We ran r²SCAN on monoclinic Ag2La6Ni (P2_1/c, #14) and found that its average QTAIM atomic volume of La is 31.7 Å^3, its average QTAIM atomic volume of Ni is 24.9 Å^3 and its average QTAIM atomic volume of Ag is 35.8 Å^3.

When orthorhombic Br7Ce2Cs (Pnma, #62) is calculated with r²SCAN+U, the average QTAIM atomic volume of Cs is 40.9 Å^3, the average QTAIM atomic volume of Ce is 21.0 Å^3 and the average QTAIM atomic volume of Br is 40.1 Å^3.

We ran r²SCAN on tetragonal Ni2PtSn (P4/mmm, #123) and found that its average QTAIM atomic volume of Ni is 11.4 Å^3, its average QTAIM atomic volume of Pt is 18.3 Å^3 and its average QTAIM atomic volume of Sn is 14.4 Å^3.

We ran r²SCAN on monoclinic Mg2Na3O6Sb (C2/m, #12) and found that its average QTAIM atomic volume of Na is 7.7 Å^3, its average QTAIM atomic volume of Mg is 4.7 Å^3, its average QTAIM atomic volume of Sb is 9.1 Å^3 and its average QTAIM atomic volume of O is 15.0 Å^3.

When K4ZnPu3O12 (Im-3m) is calculated with r²SCAN+U, the average QTAIM atomic volume of K is 17.6 Å^3, the average QTAIM atomic volume of Zn is 10.3 Å^3, the average QTAIM atomic volume of Pu is 13.5 Å^3 and the average QTAIM atomic volume of O is 14.3 Å^3.

When CsCl-type PdZr is calculated with r²SCAN, the average QTAIM atomic volume of Zr is 14.6 Å^3 and the average QTAIM atomic volume of Pd is 22.6 Å^3.

When monoclinic NiSnZr2 (P2_1/m, #11) is calculated with r²SCAN, the average QTAIM atomic volume of Zr is 16.1 Å^3, the average QTAIM atomic volume of Ni is 20.2 Å^3 and the average QTAIM atomic volume of Sn is 27.8 Å^3.

When Pb3TeSe2 (C2/c) is calculated with r²SCAN+rVV10, the average QTAIM atomic volume of Pb is 26.4 Å^3, the average QTAIM atomic volume of Te is 39.0 Å^3 and the average QTAIM atomic volume of Se is 32.9 Å^3.

We ran r²SCAN on monoclinic PdSi3Y3 (C2/m, #12) and found that its average QTAIM atomic volume of Y is 16.2 Å^3, its average QTAIM atomic volume of Pd is 21.7 Å^3 and its average QTAIM atomic volume of Si is 24.3 Å^3.

When MgNbPtCu (F-43m) is calculated with r²SCAN, the average QTAIM atomic volume of Mg is 5.2 Å^3, the average QTAIM atomic volume of Nb is 14.6 Å^3, the average QTAIM atomic volume of Pt is 26.4 Å^3 and the average QTAIM atomic volume of Cu is 16.1 Å^3.

We ran r²SCAN on tetragonal BeHgSe2 (P-4m2, #115) and found that its average QTAIM atomic volume of Hg is 25.5 Å^3, its average QTAIM atomic volume of Be is 2.6 Å^3 and its average QTAIM atomic volume of Se is 31.3 Å^3.

When hexagonal CsPrS2 (P6_3/mmc, #194) is calculated with r²SCAN+rVV10, the average QTAIM atomic volume of Cs is 36.8 Å^3, the average QTAIM atomic volume of Pr is 20.2 Å^3 and the average QTAIM atomic volume of S is 34.1 Å^3.

When tetragonal Al2Au2Sc (I4/mmm, #139) is calculated with r²SCAN, the average QTAIM atomic volume of Sc is 12.4 Å^3, the average QTAIM atomic volume of Au is 32.4 Å^3 and the average QTAIM atomic volume of Al is 7.5 Å^3.

When TlAgCeBr6 (P-31c) is calculated with r²SCAN+rVV10, the average QTAIM atomic volume of Tl is 31.6 Å^3, the average QTAIM atomic volume of Ag is 19.7 Å^3, the average QTAIM atomic volume of Ce is 19.0 Å^3 and the average QTAIM atomic volume of Br is 39.3 Å^3.

When cubic Cu2HfIn (Fm-3m, #225) is calculated with r²SCAN, the average QTAIM atomic volume of Cu is 15.6 Å^3, the average QTAIM atomic volume of Hf is 14.5 Å^3 and the average QTAIM atomic volume of In is 18.4 Å^3.

We ran r²SCAN on LiSiF5 (C2/c) and found that its average QTAIM atomic volume of Li is 3.1 Å^3, its average QTAIM atomic volume of Si is 2.3 Å^3 and its average QTAIM atomic volume of F is 15.0 Å^3.

We ran r²SCAN on SrCu2AgSb2 (P-3m1) and found that its average QTAIM atomic volume of Sr is 20.4 Å^3, its average QTAIM atomic volume of Cu is 14.9 Å^3, its average QTAIM atomic volume of Ag is 17.8 Å^3 and its average QTAIM atomic volume of Sb is 32.5 Å^3.

When orthorhombic EuIn4Pd (Cmcm, #63) is calculated with r²SCAN, the average QTAIM atomic volume of Eu is 21.6 Å^3, the average QTAIM atomic volume of Pd is 22.2 Å^3 and the average QTAIM atomic volume of In is 24.9 Å^3.

We ran r²SCAN+U on monoclinic CaGaMnO5Sr (C2, #5) and found that its average QTAIM atomic volume of Sr is 15.8 Å^3, its average QTAIM atomic volume of Ca is 11.7 Å^3, its average QTAIM atomic volume of Mn is 7.9 Å^3, its average QTAIM atomic volume of Ga is 9.4 Å^3 and its average QTAIM atomic volume of O is 14.1 Å^3.

When orthorhombic Lu2PbS4 (Pnma, #62) is calculated with r²SCAN, the average QTAIM atomic volume of Pb is 23.7 Å^3, the average QTAIM atomic volume of Lu is 13.8 Å^3 and the average QTAIM atomic volume of S is 28.4 Å^3.

When orthorhombic CoF2 (Pbcn, #60) is calculated with r²SCAN+U, the average QTAIM atomic volume of Co is 9.2 Å^3 and the average QTAIM atomic volume of F is 12.7 Å^3.

When orthorhombic Al4CaPd2Y (Amm2, #38) is calculated with r²SCAN, the average QTAIM atomic volume of Ca is 13.6 Å^3, the average QTAIM atomic volume of Y is 16.5 Å^3, the average QTAIM atomic volume of Pd is 32.3 Å^3 and the average QTAIM atomic volume of Al is 15.1 Å^3.

We ran r²SCAN on monoclinic C3ScW2Y (Cm, #8) and found that its average QTAIM atomic volume of Y is 13.7 Å^3, its average QTAIM atomic volume of Sc is 10.4 Å^3, its average QTAIM atomic volume of W is 17.2 Å^3 and its average QTAIM atomic volume of C is 13.1 Å^3.

When triclinic C22H12Cl2N2O (P-1, #2) is calculated with r²SCAN+rVV10, the average QTAIM atomic volume of C is 10.4 Å^3, the average QTAIM atomic volume of H is 6.2 Å^3, the average QTAIM atomic volume of O is 17.8 Å^3, the average QTAIM atomic volume of N is 16.7 Å^3 and the average QTAIM atomic volume of Cl is 30.8 Å^3.

When orthorhombic Ir5Rh (Cmmm, #65) is calculated with r²SCAN, the average QTAIM atomic volume of Rh is 12.8 Å^3 and the average QTAIM atomic volume of Ir is 14.4 Å^3.

When monoclinic C8H8ClNO2 (P2_1, #4) is calculated with r²SCAN+rVV10, the average QTAIM atomic volume of C is 9.1 Å^3, the average QTAIM atomic volume of H is 5.5 Å^3, the average QTAIM atomic volume of O is 15.2 Å^3, the average QTAIM atomic volume of N is 16.4 Å^3 and the average QTAIM atomic volume of Cl is 29.7 Å^3.

We ran r²SCAN+rVV10 on monoclinic CLa3Se2 (C2/c, #15) and found that its average QTAIM atomic volume of La is 22.8 Å^3, its average QTAIM atomic volume of C is 23.4 Å^3 and its average QTAIM atomic volume of Se is 32.0 Å^3.

We ran r²SCAN+rVV10 on rock-salt SrTe (Fm-3m) and found that its average QTAIM atomic volume of Sr is 20.6 Å^3 and its average QTAIM atomic volume of Te is 53.4 Å^3.

We ran r²SCAN on triclinic Bi14O24Se (P1, #1) and found that its average QTAIM atomic volume of Bi is 20.5 Å^3, its average QTAIM atomic volume of Se is 8.7 Å^3 and its average QTAIM atomic volume of O is 15.2 Å^3.

We ran r²SCAN on PtZn4 (Im-3m) and found that its average QTAIM atomic volume of Pt is 23.8 Å^3 and its average QTAIM atomic volume of Zn is 17.4 Å^3.

We ran r²SCAN+rVV10 on C5H5AgClN3O3 (P21212) and found that its average QTAIM atomic volume of Ag is 21.1 Å^3, its average QTAIM atomic volume of C is 9.5 Å^3, its average QTAIM atomic volume of O is 15.2 Å^3, its average QTAIM atomic volume of N is 10.8 Å^3, its average QTAIM atomic volume of H is 4.9 Å^3 and its average QTAIM atomic volume of Cl is 29.1 Å^3.

We ran r²SCAN+U+rVV10 on ilesite (MnSO4·4H2O) and found that its average QTAIM atomic volume of Mn is 10.1 Å^3, its average QTAIM atomic volume of H is 1.8 Å^3, its average QTAIM atomic volume of S is 3.5 Å^3 and its average QTAIM atomic volume of O is 16.3 Å^3.